Simulation summary

Task: estimate the r2SCAN meta-GGA result for Ca4RhCu [C2/c].
Answer: C46 2.1 GPa

Q: What does HSE06 hybrid DFT give for Cm2PoS2 [P-3m1]?
A: The computed direct band gap is 2.85 eV and the computed band gap with SOC is 1.74 eV.

Task: estimate the r2SCAN meta-GGA result for RhAuSb4 (rhodium gold antimonide) [P21/c].
Answer: Fermi-level density of states 0.20 per eV per atom

Q: What does r2SCAN meta-GGA give for intermetallic La3MgAl [Cmcm]?
A: The Fermi-level density of states is 0.68 per eV per atom.

Task: estimate the r²SCAN+rVV10 result for La3SiSb [Cmmm].
Answer: Vzz at the Si nucleus -1.38 ×10²¹ V/m², ηQ(Si) 0.16, Vzz at the Sb nucleus -7.70 ×10²¹ V/m², ηQ(Sb) 0.11, absolute value of eQV_zz/h at the antimony nucleus 101 MHz and position of the highest-frequency peak in the antimony NQR spectrum 30.3 MHz

Q: What does r²SCAN+U give for inverse trirutile Cr2O6W?
A: The average partial charge on chromium by Bader partitioning is 1.93 e, the average partial charge on tungsten by Bader partitioning is 3.24 e and the average partial charge on oxygen by Bader partitioning is -1.18 e.

Q: What does HSE06 hybrid DFT give for F5HMg2Rb2 [P4/mmm]?
A: The computed direct band gap is 7.60 eV and the computed band gap with SOC is 7.48 eV.

Task: estimate the r²SCAN+rVV10 result for O4PSb [P21/m].
Answer: in-plane conduction-band effective mass 3.3 m0, density-of-states mass of conduction electrons 3.3 m0, 300 K effective density of conduction-band states NC 1.5e+20 per cm³, energy offset of the second conduction band from the first 0.03 eV, effective mass of a hole (m*h) 0.99 m0 and effective mass of holes within the layers 1.1 m0

Q: What does r2SCAN meta-GGA give for intermetallic Hf4Ga3 [P6/mmm]?
A: The Fermi-level density of states is 0.28 per eV per atom.

Q: What does r2SCAN meta-GGA give for intermetallic VFeNiPt [I-4m2]?
A: The d ln M/d ln V is 1.40 and the modulus of hydrostatic compression is 196 GPa.

Q: What does r2SCAN meta-GGA give for Pd3Ag2Al [Cmmm]?
A: The R at λ = 450 nm is 55 %, the R at λ = 550 nm is 56 %, the R at λ = 633 nm is 62 % and the R at λ = 650 nm is 64 %.

Task: estimate the r2SCAN meta-GGA result for intermetallic CuAu6Al [Cmmm].
Answer: small-sphere absorption in water over the 400–700 nm range 26 μm²/μm³ and small-sphere absorption in water over the 700–1350 nm range 2.1 μm²/μm³

Q: What does r²SCAN+rVV10 give for C16H19IO3S [P-1]?
A: The average volume of carbon atoms by Bader partitioning is 9.2 Å3, the average volume of hydrogen atoms by Bader partitioning is 6.8 Å3, the average volume of oxygen atoms by Bader partitioning is 16.9 Å3, the average volume of sulfur atoms by Bader partitioning is 6.8 Å3 and the average volume of iodine atoms by Bader partitioning is 42.4 Å3.

Task: estimate the r2SCAN meta-GGA result for intermetallic MnPd4Au7 [P-1].
Answer: shear modulus 37.9 GPa, elastic modulus (E) 105 GPa, Poisson's coefficient ν 0.39, mass density 15.7 g/cm^3, modulus of hydrostatic compression 159 GPa and universal anisotropy index A^U 0.94

Task: estimate the r2SCAN meta-GGA result for intermetallic CaYAg [I4mm].
Answer: average volume of calcium atoms by Bader partitioning 17.8 Å3, average volume of yttrium atoms by Bader partitioning 31.4 Å3 and average volume of silver atoms by Bader partitioning 38.3 Å3

Task: estimate the r2SCAN meta-GGA result for Y3PdCu2Al3 [P-62m].
Answer: shear modulus 29.1 GPa, elastic modulus (E) 78.9 GPa, Poisson's coefficient ν 0.35, mass density 5.52 g/cm^3, modulus of hydrostatic compression 90.1 GPa and universal anisotropy index A^U 4.7